Formula; Case; Method; Remark; Length of the breaking Si-Si bond at the TS [Å]; Transition-state imaginary-mode wavenumber with immobile slab atoms, sign dropped [1/cm]; Q_ads^TS (Bader, net) [e]; Zero-point vibrational energy correction to the forward reaction barrier [eV]
surface reaction Si₃H₈(a) → SiH₃SiH₂(a) + SiH₃(a) on Si-terminated Mo₃Si(110) with Cl preadsorbed at 8.9 atoms nm⁻²; simulation cell of 1.35 nm² in the surface plane; rev-vdW-DF2; "the layer rearranges into a higher form than its reference, and a lower one may exist; DFT didn't follow the whole path"; 2.69; 80; 0.06; 0.00
dissociation of adsorbed Si₃H₈ into adsorbed SiH₃SiH₂ and SiH₃ on the Si-terminated (112) surface of tetragonal WSi₂ carrying 4.8 CH₃ per nm²; simulation cell of 1.24 nm² in the surface plane; rev-vdW-DF2; "the barrier may be too high, as the path starts above the reactants' lowest state; the layer rearranges into a higher form than its reference, and a lower one may exist; DFT didn't follow the whole path"; 2.55; 175; 0.00; -0.03